Computed values

Calculations on the etch step (*O)3Si(OCH3) + HCl(g) → (*O)2SiCl(OCH3) + *OH (HCl breaking the Si-O back bond) on hydroxylated α-cristobalite SiO2(101) (4.9 OH/nm², single silanols) (1.63 nm² cell) with r²SCAN+rVV10 (remark: this method missed its lab check on barriers) yield an activation barrier relative to the adsorbed reactants of 1.65 eV, a relative TS energy (separated reactants = 0) of 1.15 eV and a backward barrier of 0.32 eV.
With rev-vdW-DF2//r²SCAN+rVV10, we obtain for the reaction AsH2C(CH3)3(g) → AsHC(CH3)3* + H* (dissociative adsorption) at two bonded surface atoms (bare Si and bare Si) on otherwise hydrogen-terminated Si(110) surface (1.25 nm² cell) (remark: r2SCAN+rVV10 missed its lab check on barriers) an activation barrier relative to the adsorbed state of 0.49 eV, a saddle-point energy relative to the separated reactants of -0.58 eV and a reverse activation barrier Ea(rev) of 1.53 eV.
Calculations on the reaction N-H* + SiH4 → N-SiH3* + H2 (first ligand exchange) on NH2/NH-terminated β-Si3N4(0001) (6.0 NH2 nm⁻², 6.0 NH nm⁻²) (1.50 nm² cell) with ωB97M-V//r²SCAN+rVV10 with a CCSD(T) cluster correction (remark: r2SCAN+rVV10 missed its lab check on barriers) yield an activation barrier relative to the adsorbed state of 1.68 eV, a saddle-point energy relative to the separated reactants of 1.42 eV, a reverse activation energy from the adsorbed products of 2.09 eV and a ΔE‡_overall, largest rise from any state to a subsequent one, desorption step included of 1.68 eV.
With ωB97M-V//r²SCAN+rVV10, we obtain for the reaction Ge2H6(g) → GeH3* + GeH3* (dissociative adsorption) at the two atoms of one dimer (bare Si and bare Si) on Si0.5Ge0.5(001)-(2×1):H, with the reaction site excluded from the H coverage (2.46 nm² cell) (remark: r2SCAN+rVV10 missed its lab check on barriers; a lower path may exist; one random arrangement of the alloy) an activation barrier relative to the adsorbed state of 0.63 eV, a saddle-point energy relative to the separated reactants of 0.00 eV, a reverse activation barrier Ea(rev) of 2.77 eV and an overall reaction barrier, maximum energy rise from any state to a subsequent state of 0.63 eV.
Calculations on the etch step *CuI + *I → CuI2(g) (the Cu is an adatom, and takes I from the terrace) on Cu(100) with a terrace I coverage of 3.9 nm⁻² (1.01 nm² cell) with rev-vdW-DF2//r²SCAN+rVV10 (remark: not checked against measurements) yield a kinetic barrier of 0.01 eV and a reverse activation energy from the adsorbed products of 0.03 eV.
Calculations on the reaction O-SiH3* + H2O → O-SiH2(OH)* + H2 (co-reactant's ligand exchange; following O-H* + SiH3(NiPr2) → O-SiH3* + HNiPr2; the grafted Si is bonded to one O of the surface) on amorphous InGaZnO4 surface with an OH density of 6.9 nm⁻² (1.16 nm² cell) with ωB97M-V//r²SCAN+rVV10 (remark: r2SCAN+rVV10 missed its lab check on barriers; a higher saddle may lie on the way; one patch of a glass that a learned potential made; the barrier may be largely the molecule's release from another site) yield an activation barrier relative to the adsorbed state of 1.59 eV, a saddle-point energy relative to the separated reactants of 0.58 eV and a reverse activation energy from the adsorbed products of 1.86 eV.
With optB88-vdW//r²SCAN+rVV10, we obtain for the reaction H2 → H* + H* (on the surface's metal atoms) on 0.25 ML O(hcp)/Ru(0001) in the (2×2) phase (1.01 nm² cell) (remark: r2SCAN+rVV10 missed its lab check on barriers) an activation energy from the adsorbed state of 0.14 eV and an ETS − E(separated reactants) of -0.32 eV.
Calculations on the ligand transfer O* + NbF5 → O-NbF4* + F*, which hands F to a top Ti atom (originally bonded to 5 O) on bare anatase TiO2(101) (1.55 nm² cell) with RPBE//r²SCAN+rVV10 (remark: not checked against measurements; a higher saddle may lie on the way) yield an activation barrier relative to the adsorbed state of 0.39 eV, a transition-state energy vs. reactants at infinite separation of -0.21 eV and a barrier height for the reverse reaction of 0.14 eV.
With rev-vdW-DF2//r²SCAN+rVV10, we obtain for the reaction Ge-H* + MoO2Cl2 → Ge-Cl* + MoHO2Cl (ligand's swap with surface hydrogen) on Ge(100) (2×1) surface with two H per dimer, one on each dimer atom (1.28 nm² cell) (remark: not checked against measurements) an activation barrier relative to the adsorbed state of 0.76 eV, a saddle-point energy relative to the separated reactants of 0.38 eV, a reverse activation energy from the adsorbed products of 0.17 eV and a ΔE‡_overall, largest rise from any state to a subsequent one, desorption step included of 0.99 eV.
Calculations on the etch step *AlCl + *O + HF(g) + HF(g) → *AlCl-F + *O-H + HF(g) (HF splitting its H-F bond over AlCl and O, with a second HF as the proton's relay) on chlorinated α-Al2O3(0001), with 5.1 terminal Cl and 5.1 bridging OH per nm² (1.37 nm² cell) with rev-vdW-DF2//r²SCAN+rVV10 (remark: not checked against measurements; a higher saddle may lie on the way; the saddle covers only a later part of the step) yield a ΔE‡ relative to the initial state of the path of 0.14 eV, a relative TS energy (separated reactants = 0) of -0.73 eV and a ΔE_overall (maximum of later-state minus earlier-state energy, incl. desorption) of 0.47 eV.
Calculations on the reaction O-H* + HfCp(OMe)3 → O-Hf(OMe)3* + CpH (HfCp(OMe)3 = (cyclopentadienyl)trimethoxohafnium) on amorphous Ta2O5 with 4.7 OH per nm² (1.27 nm² cell) with rev-vdW-DF2//r²SCAN+rVV10 (remark: r2SCAN+rVV10 missed its lab check on barriers; includes a rearrangement of the surface; one patch of a glass that a learned potential made; the slab has a lower form) yield an activation energy from the adsorbed state of 0.83 eV.
Calculations on the reaction Al-N + NH3 → Al-NH2 + H-N of one molecule with one Al-N bond in glassy AlN (at one 1.84 Å bond picked as typical, with the attacked Al bonded to 4 N, and the leaving N to 4 Al at angles of 85°, 126° and 129° to the bond) with PBE0-D3(BJ) on r²SCAN+rVV10 geometries (remark: barely checked against measurements; a learned potential made the glass; other bonds change too; probably about 0.2 eV too low, to judge by coupled cluster on molecules; the search is unsure in glasses with a metal; the attacked bond doesn't fully break) yield an E_act with respect to the molecule's most favorable state next to the bond of 0.79 eV.
With r²SCAN+rVV10, we obtain for the ligand transfer F* + AlCl(CH3)2 → Cl* + AlF(CH3)2, which hands Cl to a top Ga atom (originally bonded to 6 F) on six-coordinated surface site of GaF3(01-12) (2.01 nm² cell) (remark: this method missed its lab check on barriers; a higher saddle may lie on the way; a lower path may exist) an activation barrier from the start of the path of 0.99 eV, a transition-state energy vs. reactants at infinite separation of -1.35 eV, a reverse activation energy from the adsorbed products of 1.74 eV and a max_(i<j) (Ej − Ei) along the reaction path, including desorption of 2.66 eV.
With optB88-vdW//r²SCAN+rVV10, we obtain for the reaction MoCl5 → MoCl4* + Cl* at a full inhibitor layer of acetylacetone (enol) (bound by Hacac → C5H7O2* + ½ H2; 3.4 per nm²) on bare TiN(100) (1.78 nm² cell) (remark: not checked against measurements; the adsorbed precursor is ionized, so this holds only at about one per cell) an activation energy from the adsorbed state of 1.36 eV.
Calculations on the reaction C6H15OSi* + H* → C6H16OSi at a full inhibitor layer of butyl(dimethylamino)dimethylsilane (bound by SiMe2(nBu)(NMe2) + H* → SiC6H15* + C2H7N; 2.5 per nm²) on amorphous HfO2 surface with an OH density of 6.7 nm⁻² (1.19 nm² cell) with HSE06-D3(BJ)//r²SCAN+rVV10 (remark: r2SCAN+rVV10 missed its lab check on layers' densities and losses; crowded by its periodic images; one patch of a glass that a learned potential made) yield an energy barrier to reaction of 0.47 eV.
Calculations on the reaction SiH3CH3(g) → SiH2CH3* + H* (dissociative adsorption; SiH2CH3 goes to the Ge atom and H to the Si atom) at the two atoms of one dimer (bare Si and bare Ge) on bare Si0.75Ge0.25(001)-2×1 surface, epitaxially strained to silicon (−1.0%) (2.36 nm² cell) with HSE06-D3(BJ)//r²SCAN+rVV10 (remark: r2SCAN+rVV10 missed its lab check on barriers; one random arrangement of the alloy) yield an activation barrier relative to the adsorbed state of 0.56 eV, a saddle-point energy relative to the separated reactants of -0.22 eV, a reverse activation barrier Ea(rev) of 1.86 eV and an overall reaction barrier, maximum energy rise from any state to a subsequent state of 0.56 eV.
Calculations on the etch step *SnF + *O + HF(g) + HF(g) → *SnF-F + *O-H + HF(g) (HF splitting its H-F bond over SnF and O, with a second HF as the proton's relay) on fluorinated rutile SnO2(110), with 4.7 terminal F and 4.7 bridging F per nm² (1.29 nm² cell) with HSE06-D3(BJ)//r²SCAN+rVV10 (remark: not checked against measurements; a higher saddle may lie on the way; sensitive to the slab's thickness; the saddle covers only a later part of the step) yield an activation barrier relative to the adsorbed reactants of 1.51 eV and a relative TS energy (separated reactants = 0) of 0.74 eV.
Calculations on the reaction Ta(NMe2)5 → Ta(NMe2)4* + NMe2* (Ta(NMe2)5 = pentakis(dimethylamido)tantalum) on bare Co(0001) (0.84 nm² cell) with optB88-vdW//r²SCAN+rVV10 (remark: r2SCAN+rVV10 missed its lab check on barriers; crowded by its periodic images) yield an activation energy from the adsorbed state of 0.93 eV and an ETS − E(separated reactants) of -0.55 eV.
With r²SCAN+rVV10, we obtain for the reaction Ga(CH3)3(g) → Ga(CH3)2* + CH3* (dissociative adsorption; Ga(CH3)2 goes to the P atom and CH3 to the Ga atom) at the two atoms of one dimer (bare Ga and bare P) on clean (2×4)-reconstructed (001) surface of GaP with mixed dimers (2.36 nm² cell) (remark: this method missed its lab check on barriers; no saddle was found; the barrier from the intact adsorbed state is unknown) an Ea (relative to the path's starting point) of 0.00 eV.
Calculations on the ligand transfer F* + GeCl4 → Cl* + GeFCl3, which hands Cl to a top Zr atom (originally bonded to 6 F) on β-ZrF4(100) (1.54 nm² cell) with RPBE//r²SCAN+rVV10 (remark: r2SCAN+rVV10 missed its lab check on barriers) yield an activation barrier relative to the adsorbed state of 0.77 eV, a transition-state energy vs. reactants at infinite separation of 1.42 eV, a reverse activation energy from the adsorbed products of 0.25 eV and a max_(i<j) (Ej − Ei) along the reaction path, including desorption of 1.42 eV.
Calculations on the reaction Ta(NMe2)5 → TaC8H23N4* + C2H6N* + H* (in which further bonds part too; Ta(NMe2)5 = pentakis(dimethylamido)tantalum) on bare Mo(110) slab (1.12 nm² cell) with rev-vdW-DF2//r²SCAN+rVV10 (remark: r2SCAN+rVV10 missed its lab check on barriers; a lower path may exist; other bonds change too; the adsorbed molecule has a nearly broken bond) yield an activation energy from the adsorbed state of 0.27 eV.